According to r2SCAN on r2SCAN+rVV10 geometries, a surface O atom (bonded to 2 Hf, and to Br of the adsorbate; 0.1 Å above the adsorbate-free surface's top heavy atom) beside reacted Br2 (split into Br (on Hf) and Br (on O)) on clean (-111) face of HfO2 in the monoclinic phase (adsorbed at an areal density of 0.76/nm²) (remark: other products may be lower) has a Bader atomic charge q(O) in the electronic ground state of -1.01 e.
At the HSE06-D3(BJ)//r2SCAN+rVV10 level, the etch step (*GeH)(*Si)2Si(OH) + H2O(g) → (*Si)2Si(OH)2 + *GeH2 (H2O breaking the Si-Ge dimer bond) on Si0.5Ge0.5(100)-(2×1):H (one H per dimer atom) (initial d(Si–O) = 1.66 Å, d(Si–Si) = 2.35 and 2.36 Å, d(Si–Ge) = 2.47 Å at the reacting Si, 2.47 Å bond cleaved, 1.22 nm² supercell) (remark: r2SCAN+rVV10 missed its lab check on barriers; one random arrangement of the alloy) shows an activation energy E_a with respect to the adsorbed reactant state of 1.23 eV.
At the rev-vdW-DF2 level, the SiH2Cl–H bond-breaking step SiH3Cl* → SiH2Cl* + H* on Ni-terminated δ-Ni2Si(100) (b < a < c) with 5.7 Cl nm⁻² preadsorbed (in-plane cell area 1.05 nm²) (remark: this method missed its lab check on clean surfaces' barriers; the barrier may be too high, as the path starts above the reactants' lowest state) shows an activation energy of the reverse reaction from the separately adsorbed products of 0.60 eV, an apparent activation energy relative to the gas-phase reactant of -1.05 eV and a transition-state energy relative to that on the clean surface, both referenced to the gas phase of 0.76 eV.
According to DFT-PBEsol, the band of the bend of OH bonded to Hf and Si (mixed with the bend of OH bonded to Si; one mode per cell) at the reacting site after the step Hf-O-H* + AlMe3 → Hf-O-AlMe2* + CH4 (earlier: HfCl4 binds at O-H and loses Cl as HCl, then H2O replaces the grafted group's Cl with OH, releasing HCl (three times)) on α-cristobalite SiO2(101) surface with 4.9 single silanol groups per nm² (in-plane cell area of 1.6 nm²) (remark: not checked against measurements; the product may have lower forms) has an out-of-plane IR intensity per cell of 110 km/mol.